Task: estimate the ωB97M-V//ωB97X-D3(BJ) result for the gas-phase dissociation NbF5(NHMe2) → NbF5 + HNMe2 (remark: not checked against measurements).
Answer: bond dissociation energy D_0 1.39 eV

Task: estimate the CCSD(T)//ωB97X-D3(BJ) result for the gas-phase dissociation Sc(OH)(OEt)2 → Sc(OEt)2 + OH (remark: not checked against measurements).
Answer: bond dissociation energy D_0 5.49 eV

Task: estimate the CCSD(T)//ωB97X-D3(BJ) result for the gas-phase dissociation GeMe3(NSi2H6) → GeMe3 + NSi2H6 (remark: not checked against measurements).
Answer: bond dissociation energy D_0 4.32 eV

Q: What does CCSD(T)//ωB97X-D3(BJ) give for the gas-phase dissociation HfF4(NCMe) → HfF4 + MeCN (NCMe: acetonitrile) (remark: not checked against measurements)?
A: The bond dissociation energy D_0 is 0.82 eV.